compound, symmetry, case, theory, remark, substitutional energy [eV]
RbScTl2I6, R3, "Pb substituting for Tl (site 1 of 2), 1 in 6", PET-OMat-S (machine-learned potential), -, 0.94
Ti5NbC3N3, "P3m1, #156", "P_N (site 3 of 3), on 1 of 12 sublattice sites", HSE06 hybrid DFT, doubtful: it includes the strain energy of another functional's geometry, 3.44
In4PAs2Sb, "I-42m, #121", "Zn_In, on 1 of 16 sublattice sites", HSE06 hybrid DFT, doubtful: it includes the strain energy of another functional's geometry, 0.84
In5Al2As7, "I-4m2, #119", "Pb_In (site 1 of 3), on 1 of 10 sublattice sites", MS2, doubtful: it includes the strain energy of another functional's geometry, 1.26
PdSnSe3, -, "Bi_Se (next to 3 Pd) in a sheet, on 1 of 12 sublattice sites", r2SCAN meta-GGA, -, 0.38
SrZn3Ga, "I4mm, #107", "Al_Ga, on 1 of 5 sublattice sites", HSE06 hybrid DFT, -, 0.39
Ti5NiSb3, P63/mcm, "Mg substituting for Ti (8-fold site), 1 in 20", SevenNet-0 (machine-learned potential), -, 1.10
Ir2Si, "Pnma, #62", "Co_Ir (site 1 of 2), on 1 of 16 sublattice sites", optB88-vdW, doubtful: it includes the strain energy of another functional's geometry, 0.12
In3Ga3P4As2, "P1, #1", "Ge_As (site 1 of 2), on 1 of 6 sublattice sites", MACE-MPA-0 (machine-learned potential), -, 0.92
ZnSiO3, Ibam, "Sb substituting for Si, 1 in 8", r2SCAN+rVV10, doubtful: it includes the strain energy of another functional's geometry, 6.10
ZrTiIr, C2/m, "Y substituting for Zr, 1 in 12", r2SCAN+SOC, doubtful: it includes the strain energy of another functional's geometry, 0.49
W5Si3, "C2/c, #15", "Bi_W (15-fold site), on 1 of 20 sublattice sites", HSE06 hybrid DFT, -, 4.65
NaBa3RuO6, "R-3c, #167", "Y_Ba, on 1 of 12 sublattice sites", r2SCAN+rVV10, not the ground state, -1.24
Li2CaHfF8, "I-4, #82", "Zn_Li (site 2 of 2), on 1 of 4 sublattice sites", r2SCAN+rVV10, -, 5.16
CsB2TaO6, Pmn21, "S substituting for O (site 1 of 4), 1 in 24", HSE06 hybrid DFT, doubtful, 3.28
Ca2IrPt3Si4, "C222, #21", "Zr_Ca, on 1 of 6 sublattice sites", rMS-RPBEl, doubtful: it includes the strain energy of another functional's geometry, -0.11